First-principles data

Boltzmann equation in PET-MAD, on a structure that the potential relaxed and DFT didn't predicts that rhombohedral GaAl3N4 in R3m (temperature: 300, grain: 20) has an isotropic average of the lattice thermal conductivity κ_l at 300 K from MLP-based BTE calculations of 131.23 W/m·K, a lattice thermal conductivity along the most conductive direction at 300 K from the Boltzmann transport equation with a machine-learned potential of 166.69 W/m·K, a lattice thermal conductivity along the least conductive direction at 300 K (BTE, machine-learned potential) of 60.31 W/m·K, a lattice thermal conductivity anisotropy ratio κ_max/κ_min at 300 K (BTE, machine-learned potential) of 2.76, a κ_L,avg (300 K, isotopically pure, BTE, MLIP) of 136.87 W/m·K and an average fractional linewidth Γ/ω at T = 300 K from the phonon BTE with an ML potential of 0.20 %.

Boltzmann equation in PET-MAD, on a structure that the potential relaxed and DFT didn't gives cubic CsK2AsTe3 in P2_13 (temperature: 300) an isotropic average of the lattice thermal conductivity κ_l at 300 K from MLP-based BTE calculations of 0.26 W/m·K, a lattice thermal conductivity along the most conductive direction at 300 K from the Boltzmann transport equation with a machine-learned potential of 0.26 W/m·K, a lattice thermal conductivity along the least conductive direction at 300 K (BTE, machine-learned potential) of 0.26 W/m·K, a lattice thermal conductivity anisotropy ratio κ_max/κ_min at 300 K (BTE, machine-learned potential) of 1.00, a κ_L,avg (300 K, isotopically pure, BTE, MLIP) of 0.26 W/m·K and an average fractional linewidth Γ/ω at T = 300 K from the phonon BTE with an ML potential of 4.80 %.

Boltzmann equation in PET-MAD, on a structure that the potential relaxed and DFT didn't gives monoclinic Hf4Te3Se5 in Pm (temperature: 300) an isotropic average of the lattice thermal conductivity κ_l at 300 K from MLP-based BTE calculations of 3.80 W/m·K, a lattice thermal conductivity along the most conductive direction at 300 K from the Boltzmann transport equation with a machine-learned potential of 6.73 W/m·K, a lattice thermal conductivity along the least conductive direction at 300 K (BTE, machine-learned potential) of 0.78 W/m·K, a lattice thermal conductivity anisotropy ratio κ_max/κ_min at 300 K (BTE, machine-learned potential) of 8.59, a κ_L,avg (300 K, isotopically pure, BTE, MLIP) of 3.82 W/m·K and an average fractional linewidth Γ/ω at T = 300 K from the phonon BTE with an ML potential of 2.11 %.

Boltzmann equation in PET-MAD, on a structure that the potential relaxed and DFT didn't gives Be3Se2S in I-4m2 (temperature: 300) an isotropic average of the lattice thermal conductivity κ_l at 300 K from MLP-based BTE calculations of 70.06 W/m·K, a lattice thermal conductivity along the most conductive direction at 300 K from the Boltzmann transport equation with a machine-learned potential of 80.27 W/m·K, a lattice thermal conductivity along the least conductive direction at 300 K (BTE, machine-learned potential) of 49.62 W/m·K, a lattice thermal conductivity anisotropy ratio κ_max/κ_min at 300 K (BTE, machine-learned potential) of 1.62, a κ_L,avg (300 K, isotopically pure, BTE, MLIP) of 99.35 W/m·K and an average fractional linewidth Γ/ω at T = 300 K from the phonon BTE with an ML potential of 0.23 %.

Boltzmann equation in PET-MAD, on a structure that the potential relaxed and DFT didn't predicts that Zn3MoN4 in P-43m (temperature: 300) has an isotropic average of the lattice thermal conductivity κ_l at 300 K from MLP-based BTE calculations of 45.22 W/m·K, a lattice thermal conductivity along the most conductive direction at 300 K from the Boltzmann transport equation with a machine-learned potential of 45.22 W/m·K, a lattice thermal conductivity along the least conductive direction at 300 K (BTE, machine-learned potential) of 45.22 W/m·K, a lattice thermal conductivity anisotropy ratio κ_max/κ_min at 300 K (BTE, machine-learned potential) of 1.00, a κ_L,avg (300 K, isotopically pure, BTE, MLIP) of 51.52 W/m·K and an average fractional linewidth Γ/ω at T = 300 K from the phonon BTE with an ML potential of 0.74 %.

Boltzmann equation in PET-MAD, on a structure that the potential relaxed and DFT didn't gives K6CaCl8 in Fm-3m (temperature: 300) an isotropic average of the lattice thermal conductivity κ_l at 300 K from MLP-based BTE calculations of 1.40 W/m·K, a lattice thermal conductivity along the most conductive direction at 300 K from the Boltzmann transport equation with a machine-learned potential of 1.40 W/m·K, a lattice thermal conductivity along the least conductive direction at 300 K (BTE, machine-learned potential) of 1.40 W/m·K, a lattice thermal conductivity anisotropy ratio κ_max/κ_min at 300 K (BTE, machine-learned potential) of 1.00, a κ_L,avg (300 K, isotopically pure, BTE, MLIP) of 1.41 W/m·K and an average fractional linewidth Γ/ω at T = 300 K from the phonon BTE with an ML potential of 3.73 %.

Boltzmann equation in PET-MAD, on a structure that the potential relaxed and DFT didn't predicts that monoclinic Y2W3O12 in C2/c (temperature: 300) has an isotropic average of the lattice thermal conductivity κ_l at 300 K from MLP-based BTE calculations of 1.47 W/m·K, a lattice thermal conductivity along the most conductive direction at 300 K from the Boltzmann transport equation with a machine-learned potential of 1.65 W/m·K, a lattice thermal conductivity along the least conductive direction at 300 K (BTE, machine-learned potential) of 1.33 W/m·K, a lattice thermal conductivity anisotropy ratio κ_max/κ_min at 300 K (BTE, machine-learned potential) of 1.24, a κ_L,avg (300 K, isotopically pure, BTE, MLIP) of 1.47 W/m·K and an average fractional linewidth Γ/ω at T = 300 K from the phonon BTE with an ML potential of 3.30 %.

Boltzmann equation in PET-MAD, on a structure that the potential relaxed and DFT didn't predicts that Zn2P2O7 in C2/c (temperature: 300) has an isotropic average of the lattice thermal conductivity κ_l at 300 K from MLP-based BTE calculations of 2.55 W/m·K, a lattice thermal conductivity along the most conductive direction at 300 K from the Boltzmann transport equation with a machine-learned potential of 3.06 W/m·K, a lattice thermal conductivity along the least conductive direction at 300 K (BTE, machine-learned potential) of 2.08 W/m·K, a lattice thermal conductivity anisotropy ratio κ_max/κ_min at 300 K (BTE, machine-learned potential) of 1.47, a κ_L,avg (300 K, isotopically pure, BTE, MLIP) of 2.56 W/m·K and an average fractional linewidth Γ/ω at T = 300 K from the phonon BTE with an ML potential of 2.60 %.

Boltzmann equation in PET-MAD, on a structure that the potential relaxed and DFT didn't predicts that SrThAsP in I41md (temperature: 300, grain: 50) has an isotropic average of the lattice thermal conductivity κ_l at 300 K from MLP-based BTE calculations of 6.21 W/m·K, a lattice thermal conductivity along the most conductive direction at 300 K from the Boltzmann transport equation with a machine-learned potential of 7.25 W/m·K, a lattice thermal conductivity along the least conductive direction at 300 K (BTE, machine-learned potential) of 4.12 W/m·K, a lattice thermal conductivity anisotropy ratio κ_max/κ_min at 300 K (BTE, machine-learned potential) of 1.76, a κ_L,avg (300 K, isotopically pure, BTE, MLIP) of 6.24 W/m·K and an average fractional linewidth Γ/ω at T = 300 K from the phonon BTE with an ML potential of 1.43 %.

Boltzmann equation in PET-OMat, on a structure that the potential relaxed and DFT didn't gives rhombohedral MnGe(BO3)2 in R-3 (temperature: 300) (remark: without scattering by spins) an isotropic average of the lattice thermal conductivity κ_l at 300 K from MLP-based BTE calculations of 10.08 W/m·K, a lattice thermal conductivity along the most conductive direction at 300 K from the Boltzmann transport equation with a machine-learned potential of 11.20 W/m·K, a lattice thermal conductivity along the least conductive direction at 300 K (BTE, machine-learned potential) of 7.84 W/m·K, a lattice thermal conductivity anisotropy ratio κ_max/κ_min at 300 K (BTE, machine-learned potential) of 1.43, a κ_L,avg (300 K, isotopically pure, BTE, MLIP) of 10.24 W/m·K and a lattice thermal conductivity along the a axis at 300 K from the Boltzmann transport equation with a machine learning interatomic potential of 11.20 W/m·K.

Boltzmann equation in PET-OMat, on a structure that the potential relaxed and DFT didn't gives rhombohedral NiMnAl2O6 in R3 (temperature: 300) an isotropic average of the lattice thermal conductivity κ_l at 300 K from MLP-based BTE calculations of 16.81 W/m·K, a lattice thermal conductivity along the most conductive direction at 300 K from the Boltzmann transport equation with a machine-learned potential of 18.21 W/m·K, a lattice thermal conductivity along the least conductive direction at 300 K (BTE, machine-learned potential) of 16.10 W/m·K, a lattice thermal conductivity anisotropy ratio κ_max/κ_min at 300 K (BTE, machine-learned potential) of 1.13, a κ_L,avg (300 K, isotopically pure, BTE, MLIP) of 16.98 W/m·K and an average fractional linewidth Γ/ω at T = 300 K from the phonon BTE with an ML potential of 1.00 %.

Boltzmann equation in PET-MAD, on a structure that the potential relaxed and DFT didn't predicts that tetragonal Cu2CdTiS4 in P-42m (temperature: 300) has an isotropic average of the lattice thermal conductivity κ_l at 300 K from MLP-based BTE calculations of 1.99 W/m·K, a lattice thermal conductivity along the most conductive direction at 300 K from the Boltzmann transport equation with a machine-learned potential of 2.44 W/m·K, a lattice thermal conductivity along the least conductive direction at 300 K (BTE, machine-learned potential) of 1.11 W/m·K, a lattice thermal conductivity anisotropy ratio κ_max/κ_min at 300 K (BTE, machine-learned potential) of 2.20, a κ_L,avg (300 K, isotopically pure, BTE, MLIP) of 2.01 W/m·K and an average fractional linewidth Γ/ω at T = 300 K from the phonon BTE with an ML potential of 3.02 %.

Boltzmann equation in PET-MAD, on a structure that the potential relaxed and DFT didn't predicts that tetragonal ThAsH in I4_1md (temperature: 300) has an isotropic average of the lattice thermal conductivity κ_l at 300 K from MLP-based BTE calculations of 12.82 W/m·K, a lattice thermal conductivity along the most conductive direction at 300 K from the Boltzmann transport equation with a machine-learned potential of 13.87 W/m·K, a lattice thermal conductivity along the least conductive direction at 300 K (BTE, machine-learned potential) of 10.70 W/m·K, a lattice thermal conductivity anisotropy ratio κ_max/κ_min at 300 K (BTE, machine-learned potential) of 1.30, a κ_L,avg (300 K, isotopically pure, BTE, MLIP) of 12.83 W/m·K and an average fractional linewidth Γ/ω at T = 300 K from the phonon BTE with an ML potential of 1.03 %.

Boltzmann equation in PET-OMat, on a structure that the potential relaxed and DFT didn't predicts that tetragonal MgNiO2 in P4/mmm (temperature: 300, grain: 20) has an isotropic average of the lattice thermal conductivity κ_l at 300 K from MLP-based BTE calculations of 31.95 W/m·K, a lattice thermal conductivity along the most conductive direction at 300 K from the Boltzmann transport equation with a machine-learned potential of 32.85 W/m·K, a lattice thermal conductivity along the least conductive direction at 300 K (BTE, machine-learned potential) of 30.16 W/m·K, a lattice thermal conductivity anisotropy ratio κ_max/κ_min at 300 K (BTE, machine-learned potential) of 1.09, a κ_L,avg (300 K, isotopically pure, BTE, MLIP) of 33.16 W/m·K and an average fractional linewidth Γ/ω at T = 300 K from the phonon BTE with an ML potential of 1.57 %.

Boltzmann equation in PET-MAD, on a structure that the potential relaxed and DFT didn't gives AgYCu4O8 in I-4 (temperature: 300) an isotropic average of the lattice thermal conductivity κ_l at 300 K from MLP-based BTE calculations of 4.13 W/m·K, a lattice thermal conductivity along the most conductive direction at 300 K from the Boltzmann transport equation with a machine-learned potential of 4.94 W/m·K, a lattice thermal conductivity along the least conductive direction at 300 K (BTE, machine-learned potential) of 3.72 W/m·K, a lattice thermal conductivity anisotropy ratio κ_max/κ_min at 300 K (BTE, machine-learned potential) of 1.33, a κ_L,avg (300 K, isotopically pure, BTE, MLIP) of 4.14 W/m·K and an average fractional linewidth Γ/ω at T = 300 K from the phonon BTE with an ML potential of 1.89 %.

Boltzmann equation in PET-MAD, on a structure that the potential relaxed and DFT didn't gives HgSb4O11 in C2/c (temperature: 300) an isotropic average of the lattice thermal conductivity κ_l at 300 K from MLP-based BTE calculations of 5.55 W/m·K, a κ_L,avg (300 K, isotopically pure, BTE, MLIP) of 5.60 W/m·K, an average fractional linewidth Γ/ω at T = 300 K from the phonon BTE with an ML potential of 1.34 %, a relative coherence contribution to the lattice thermal conductivity at 300 K (BTE, machine-learned potential) of 6.08 %, a 4-phonon scattering normalised by total scattering for heat-transporting modes at 300 K (phonon Boltzmann equation, MLFF) of 5.0 % and a phonon MFP at 50% of cumulative κ_L at 300 K from the Boltzmann transport equation with an MLIP of 22.2 nm.